{"formula": "indium aluminum phosphide (In2Al3P5)", "sg": "C2", "case": "tin dopant on an indium site (Sn_In), 1 in 6", "xc": "WC", "calculated widest DOS gap near the Fermi level E_F [eV]": 1.419, "calculated occupied-unoccupied gap [eV]": 0.000}
{"formula": "LiMnAsO5", "sg": "P-1", "case": "neutral arsenic-on-manganese antisite (As_Mn) (site 1 of 2), 32-atom cell", "xc": "HSE06", "calculated widest DOS gap near the Fermi level E_F [eV]": 1.045, "calculated occupied-unoccupied gap [eV]": 0.604, "net spin magnetization integrated over the cell [μB]": 4, "largest single-site spin moment (m_max) [μB]": 3.330}
{"formula": "Rb2Cu2STe", "sg": "Amm2", "case": "arsenic dopant on a sulfur site (As_S), 1 in 6", "xc": "DD-r2SCANH", "remark": "doubtful", "calculated widest DOS gap near the Fermi level E_F [eV]": 2.179}
{"formula": "Zn2Cl3Br", "sg": "Pmm2", "case": "selenium dopant on a chlorine site (Se_Cl) (site 3 of 3), 1 in 12", "xc": "LDA (VWN)", "remark": "doubtful", "calculated widest DOS gap near the Fermi level E_F [eV]": 2.137}
{"formula": "beryllium zinc telluride (BeZn7Te8)", "sg": "Amm2", "case": "aluminum dopant on a zinc site (Al_Zn) (site 1 of 4), 1 in 14", "xc": "HSE06", "calculated widest DOS gap near the Fermi level E_F [eV]": 2.147, "calculated occupied-unoccupied gap [eV]": 0.000}
{"formula": "Ba3Sb2P", "sg": "P-62m", "xc": "LC-ωPBE", "calculated widest DOS gap near the Fermi level E_F [eV]": 5.196, "calculated occupied-unoccupied gap [eV]": 5.196}
{"formula": "tetragonal ZrO2", "case": "tin dopant on a zirconium site (Sn_Zr), 1 in 16", "measured": "undoped ZrO2 (tetragonal, P42/nmc): band gap = 5.8 eV", "xc": "r2SCANh", "calculated widest DOS gap near the Fermi level E_F [eV]": 5.533, "calculated occupied-unoccupied gap [eV]": 5.533}
{"formula": "Tl2PdCl3Br", "sg": "Amm2", "case": "lead dopant on a thallium site (Pb_Tl), 1 in 8", "xc": "TASK", "remark": "doubtful", "calculated widest DOS gap near the Fermi level E_F [eV]": 1.774}